MACE-MPA-0 (machine-learned potential) run on CoRh₂CuAl₈ [Cmmm] finished: volume = 16.2 Å³/atom
PBEsol run on MgAl₂O₄ (magnesium aluminum oxide) [Imma] finished: density = 3.614 g/cm³, mean distance to the nearest neighbour = 1.847 Å, lattice constant a = 5.661 Å, lattice constant b = 5.730 Å, lattice constant c = 8.061 Å, mean distance from the Al site to its first shell of neighbours = 1.884 Å [observed: MgAl2O4 (spinel, Fd-3m): density = 3.55 g/cm³]
PBEsol run on CdSnGe₂O₇ [C2], [100] axis strained by +2%, remaining dimensions unchanged finished: hole mass (harmonic mean over directions) = 2.618 m_e, energy relative to the unstrained cell = 2.813 meV/atom, uniaxial stress, positive in tension = 3.846 GPa
vdW-DF2 run on Ti₄VN₅ [Immm] finished: formation energy = -1.79 eV/atom
Stillinger-Weber (force field) run on Hg2STe [P3m1], +1% biaxial strain in the (0001) plane, other dimensions held finished: energy relative to the unstrained cell = 1.906 meV/atom, mean in-plane stress, positive in tension = 1.068 GPa
GLLB-SC run on TlAlH4 [I4/mcm], +4.5% biaxial strain in the (001) plane, other dimensions held finished: electron effective mass = 0.35 m_e
PBEsol run on V₂NbTa₂C₅ [Immm], under uniaxial strain of +2.4% in the [010] direction finished: density of states within about 0.2 eV of the Fermi level = 0.470 states/eV per atom
optB86b-vdW run on FeBrCl [P4/nmm] finished: largest spin moment on one atom = 3.487 μB
PBEsol run on Cd₃ZnSe₄ [Pm], P = 4 GPa (remark: without LO-TO splitting) finished: highest zone-center phonon = 236 cm-1
PW91 run on Ti₂Pt₂GeSi [P-4m2] finished: volume = 17.6 Å³/atom
PBE run on BaSrTi2O6 [P4/mmm], -2.4% biaxial strain in the (100) plane finished: calculated band gap = 1.72 eV [observed: Ba0.5Sr0.5TiO3 (alloy, Pm-3m): optical gap = 3.05 eV (film, spin-coated at 5500 rpm on Si, annealed at 850 C, Tauc plot from reflectance)]
LDA run on GeSiO₄ [C2], P = 12 GPa finished: calculated smallest direct gap = 4.634 eV
PBEsol run on FeCo2 [I4/mmm] finished: magnetic moment = 1.92 μB/atom
PET-OMat-S (machine-learned potential) run on CaMgAsCl [Pmm2] finished: shear modulus (Hill average) = 22.85 GPa, Young's modulus (Hill average) = 56.64 GPa, Poisson's ratio (Hill average) = 0.239, longitudinal speed of sound in a polycrystal = 4.783 km/s, transverse speed of sound in a polycrystal = 2.800 km/s, elastic Debye temperature = 316.6 K
PET-OMat-S (machine-learned potential) run on FePdB₂ [Imma] finished: lowest optical phonon at the zone centre (negative if imaginary) = 94.91 cm⁻¹
WC run on Al₂PAs [P3m1], sheared by +3.6% between the [1-100] and [0001] axes finished: hole mass (harmonic mean over directions) = 0.325 m_e